[r²SCAN] amorphous Ga-Zn-O with Ga:Zn = 1:1, Ga atom (neighbours O at 1.85, 1.90 and 1.90 Å; nearest metal Zn at 2.89 Å; 1.77 Å from the defect) with the most spin in its sphere at an O vacancy (charge +1; the missing O was bonded to 2 Ga and 2 Zn; nearest metals Ga at 1.8 Å, Ga at 1.8 Å, Zn at 2.3 Å, Zn at 2.4 Å and Zn at 3.5 Å) (remark: a learned potential made the glass; this form is never the stable one in HSE06): net s spin on the atom (in its PAW sphere) = 0.099 electrons, net p spin on the atom (in its PAW sphere) = 0.088 electrons, net d spin on the atom (in its PAW sphere) = 0.011 electrons
[PBE0-D3(BJ)//ωB97X-D3(BJ)] the gas-phase dissociation WOBr → WO + Br (remark: not checked against measurements; a ground state's spin is unsure): bond dissociation energy at 0 K = 4.10 eV
[RPBE//rev-vdW-DF2] H-transfer step from adsorbed CHCHO to the Mo(321) surface, CHCHO* → CCHO* + H* (remark: not checked against measurements): reaction energy (each species adsorbed separately) = -0.55 eV
[optB88-vdW//r2SCAN+rVV10] bare Ru(0001) surface, HfCl4 adsorbed, 1.01 nm² of surface per supercell (remark: not checked against measurements): molecular adsorption energy (negative if bound) = -2.38 eV
[RPBE//r2SCAN+rVV10] O-adsorbed Al(110) (θ = 4.4 O/nm², initially adsorbate-free surface), removal of one surface atom as Al(g), periodic surface cell, 0.90 nm² in area (remark: not checked against measurements; a rebuilt layer, which a real surface needn't reach; an upper bound): removal energy (at the easiest site found, with any ligands taken from the surface) = 3.55 eV
[PBE0-D3(BJ)//ωB97X-D3(BJ)] gaseous RhOBr2⁻, triplet, anion of: dibromooxorhodium (remark: the singlet is spin-contaminated, so the true gap is probably about twice this): electronic energy of the singlet relative to the triplet = 0.24 eV
[PW6B95-D3(BJ)//ωB97X-D3(BJ)] gas-phase ligand exchange SiHCl3 + Al(N(CH3)2)3 → SiCl3N(CH3)2 + AlH(N(CH3)2)2 (remark: not checked against measurements): reaction enthalpy at 298 K = 1.8 kJ/mol
[detailed balance with unit sticking on optB88-vdW//rev-vdW-DF2] Ir(211) with adsorbed CH₃ (remark: the same calculation in rev-vdW-DF2 missed its lab check on binding energies): log10 of the desorption rate constant in s⁻¹ (200 °C) = -10.4, log10 of the desorption rate constant in s⁻¹ (300 °C) = -5.7, log10 of the desorption rate constant in s⁻¹ (400 °C) = -2.5
[r2SCAN+rVV10] pristine Si(001)(2×1), reaction AsH2C(CH3)3(g) → AsHC(CH3)3* + H* (dissociative adsorption) at facing atoms of two dimer rows (bare Si and bare Si), simulation box cross-sectional area: 2.36 nm2 (remark: a state with two lone dangling bonds may have a lower, spin-polarized form): zero-point correction to the reaction energy (from the separated reactants to the product) = 0.03 eV
[r2SCAN+rVV10] isolated GaN(0001) slab of 10 cation planes built from the P6_3mc wurtzite phase, zero adsorbate coverage (remark: not checked against measurements; the relaxation didn't fully converge; includes the effect of the field from its faces' net charge): excess stress per face along the cell's 3.19 Å edge (positive if tensile) = -2.43 N/m, excess stress per face perpendicular to the cell's 3.19 Å edge (positive if tensile) = -2.46 N/m, magnitude of the shear excess stress per face along the cell's 3.19 Å edge = 0.02 N/m
[HSE] monoclinic HfO₂, Ag interstitial (Agᵢ), N↑ − N↓ equivalent to 1 μB at q = 0 and 0 μB at q = -1 (remark: one charge is never the lowest (negative U); such energies were too low in their lab check): vertical emission energy if radiative (electron capture at charge 0) = 0.06 eV, vertical photoionization energy (electron release from charge -1) = 2.55 eV
[r2SCAN+rVV10] shorted metal-insulator-metal capacitor with RhAl(110) electrodes and a wurtzite GaN(0001) dielectric, 8 cation monolayers, CsCl-structured RhAl epitaxially strained to the film, atomically sharp interfaces, single domain, layers counted from the interface P points away from (remark: not checked against measurements; the electrode is strained by up to 7.4%): mean cation Bader charge in cation plane 1 = 1.59 e, mean cation Bader charge in cation plane 2 = 1.62 e, mean cation Bader charge in cation plane 3 = 1.62 e, mean cation Bader charge in cation plane 4 = 1.62 e, mean cation Bader charge in cation plane 5 = 1.62 e, mean cation Bader charge in cation plane 6 = 1.62 e
[ωB97M-V/SMD//B3LYP-D4 with 12 explicit outer waters] [GeF₅(OH)]²⁻ dissolved in water, octahedral structure, 2S + 1 = 1: total intrinsic atomic orbital charge on the outer waters = -0.35 e
[scalar-relativistic PBE0] isolated system of one neutral molybdenum atom and one neutral cesium atom, state: lowest found, energy reference: free atoms (remark: not checked against measurements): interaction energy (2.4 Å apart) = 1.171 eV, interaction energy (2.6 Å apart) = 0.472 eV, interaction energy (2.8 Å apart) = 0.022 eV, interaction energy (3 Å apart) = -0.278 eV
[r²SCAN] GaAs (F-43m), interstitial Zn at the core of the 30° Shockley partial dislocation with Ga core atoms, Burgers vector 1/6⟨112⟩, line along ⟨110⟩, glide plane (111), core structure: glide set, with its core atoms paired along the line, one defect per 16.0 Å of line (remark: not checked against measurements): transition level above the bulk valence band (+2/0, in the bulk) = 0.55 eV
[ωB97M-V//ωB97X-D3(BJ)] the gas-phase dissociative electron attachment e⁻ + (CF3)2CO → CF3C(O)CF2⁻ + F, parent molecule: hexafluoroacetone (remark: not checked against measurements): thermochemical threshold energy at 0 K = 2.37 eV
[B2GP-PLYP-D3(BJ)//ωB97X-D3(BJ)] dissociation of BrNO into NBr and O in the gas phase (remark: not checked against measurements): bond dissociation energy at 0 K = 5.39 eV
[r²SCAN] RuAl (Pm-3m), Co atom occupying a Ru lattice site (CoRu) (remark: not checked against measurements): solution energy (against bulk Co and bulk Ru) = 0.40 eV
[r²SCAN] c-In₂O₃, C atom occupying an O lattice site next to a F atom occupying an O lattice site (CO–FO), charge +1, atom: C with 1 O at 1.57 Å and 3 In at 2.11 to 2.21 Å, part of the defect: Bader charge of C (ground state) = -0.70 e
[rev-vdW-DF2] pseudomorphic palladium on rhodium (100) (remark: the same calculation in r2SCAN+rVV10 missed its lab check on wetting): energy per atom to add monolayer 1 from the unstrained bulk metal (negative if it wets) = -0.35 eV, energy per atom to add monolayer 2 from the unstrained bulk metal = -0.01 eV, energy per atom to add monolayer 3 from the unstrained bulk metal = 0.04 eV, change in surface energy from the first monolayer, against the bulk metal = -0.77 J/m², binding energy per atom of the first monolayer against free atoms (positive if bound) = 4.37 eV, energy per atom to bury the first monolayer under the substrate's top layer = 0.60 eV
[ωB97M-V//ωB97X-D3(BJ)] reactant complex (RC) of the oxidative addition Pt(CH₃)₂(g) + NH₃(g) → PtH(CH₃)₂(NH₂)(g), singlet state (remark: not checked against measurements): enthalpy at 298 K relative to the separated reactants = -94.6 kJ/mol
[r²SCAN] amorphous InGaZnO4 of low density (4.75 g/cm³), O atom (bonded to 2 In and 1 Zn; 2.78 Å from the defect) at an O vacancy holding two H (charge 0; as two H on metals; the missing O was bonded to 2 In, 1 Ga and 1 Zn; nearest metals Zn at 2.0 Å, Ga at 2.4 Å, In at 2.5 Å, In at 2.5 Å and Ga at 3.3 Å) (remark: not checked against measurements; a learned potential made the glass; with the core hole its sign may differ): initial-state O 1s binding-energy shift (relative to its element's mean in the defect-free film) = -0.53 eV, initial-state O 1s binding-energy shift (relative to the same atom without the defect) = 0.05 eV
[B2GP-PLYP-D3(BJ)//ωB97X-D3(BJ)] gas-phase dissociation MnCpF → MnCp + F (remark: not checked against measurements): bond dissociation energy at 0 K = 5.44 eV
[r2SCAN+rVV10] SiN:H (amorphous, H content 20 at.%, model Si₄₄N₆₂H₂₆), one HF molecule, at rest in the lowest-energy site of one cell, centered 2.12 Å from the nearest atom of the pristine glass, shortest contact H–N 1.61 Å (remark: the glass is a bond-switching model; for the intact gas, which may also react with the glass): Bader charge of the molecule = -0.09 e, bond length in the molecule = 0.992 Å, largest displacement of an atom of the glass = 0.31 Å, strain energy of the glass = 0.12 eV
[HSE] beta-Si₃N₄ (P6₃/m), Al atom occupying a Si lattice site next to a vacant N site (AlSi–VN), charge +1, spin 1/2, on the N site with 3 Si at a mean 1.73 Å, about Cs symmetry, nucleus: N with 3 Si at 1.69 to 1.77 Å, 1.69 Å from the atom with the most spin (remark: this charge is never the stable one): principal ¹⁴N hyperfine value (smallest in size) = 11.8 MHz, principal ¹⁴N hyperfine value (middle in size) = 12.0 MHz, principal ¹⁴N hyperfine value (largest in size) = 18.9 MHz, core-polarization part of the isotropic ¹⁴N hyperfine coupling = -2.06 MHz
[CCSD(T)//PBE0-D3(BJ)] gas-phase reaction SbBr2 → SbBr + Br: bond dissociation enthalpy at 298 K = 252.2 kJ/mol
[r2SCAN-D4//ωB97X-D3(BJ)] ionizing collision of an electron with a free CoOBr₂ molecule producing CoOBr + Br⁺ + 2e (remark: not checked against measurements; the double hybrid and the other functionals disagree): thermochemical threshold energy at 0 K = 13.80 eV
[r2SCAN+rVV10] a shorted capacitor of tetragonal (P4mm) BaTiO3 (001) between RuO2-ended SrRuO3(001) electrodes, 25 cation planes thick, ending in BaO, cubic perovskite SrRuO3 strained to fit the film, abrupt single-domain model, planes counted from the interface that the polarization points away from (remark: not checked against measurements): density of states at the Fermi level in cation plane 19 = 1.4e-06 per eV per cation, density of states at the Fermi level in cation plane 20 = 0.00026 per eV per cation, density of states at the Fermi level in cation plane 21 = 2.1e-05 per eV per cation, density of states at the Fermi level in cation plane 22 = 0.0035 per eV per cation, density of states at the Fermi level in cation plane 23 = 0.00087 per eV per cation, density of states at the Fermi level in cation plane 24 = 0.054 per eV per cation
[LDA on r2SCAN+rVV10 geometries] Al_Zr–V_O complex at the 180° (100) domain wall in orthorhombic Pca2_1 ZrO₂, with the tetragonal pattern reversed and the polar layers in register, charge +1, defect at (0, 0, 0) and (0.25, -0.25, 0.25) of the non-polar parent's cell, 3-fold O site, one defect per 51 Å² of wall (remark: not checked against measurements; the defect changes its form as the wall passes; a layer can be half reversed, so the wall's places are only nominal; uncorrected for its images' field, which can attract the wall): binding energy to the wall (positive if they attract) = 0.883 eV
[r²SCAN] SnO2 (P42/mnm) with Ti on 3.12% of the Sn sites (8.6×10²⁰ cm⁻³), periodic array of neutral dopants, at the undoped r2SCAN lattice (remark: not checked against measurements): mean linear lattice strain if the cell were freed = -0.139 %, lattice strain along c if the cell were freed = -0.208 %, lattice strain perpendicular to c if the cell were freed = -0.104 %, linear lattice strain per dopant density = -1.61 Å³, calculated change in the band gap from the dopants' lattice strain alone = 0.051 eV
[HSE] wurtzite AlN co-doped with Zn on 4.17% of cation sites and O on 4.17% of anion sites, zero external stress, random alloy modelled by one Al₄₆Zn₂N₄₆O₂ SQS, no domain walls (remark: not checked against measurements): piezoelectric constant e33 = 1.51 C/m², piezoelectric constant e31 = -0.57 C/m², piezoelectric constant e15 = -0.32 C/m², piezoelectric constant e31,f of a clamped film = -1.01 C/m²
[optB88-vdW//r2SCAN+rVV10] w-CoO(0001) with a bridging OH density of 5.7 × 10¹⁴ cm⁻² (Co native oxide model), reaction MoCl5 → MoCl4* + Cl* at a full inhibitor layer of acetic acid (bound by AcOH + OH* → C2H3O2* + H2O; 5.7 per nm²), less one molecule per cell,, 1.40 nm² of surface per supercell (remark: not checked against measurements; from a constrained structure, not a true saddle; its electronic state is in doubt; the top may be a constrained point on the way into the layer; this method nearly closes the oxide's gap): transition-state energy (relative to the separated reactants) = -1.08 eV, shift of the transition-state energy by the inhibitor (inhibited less uninhibited surface, each at its best site) = 2.88 eV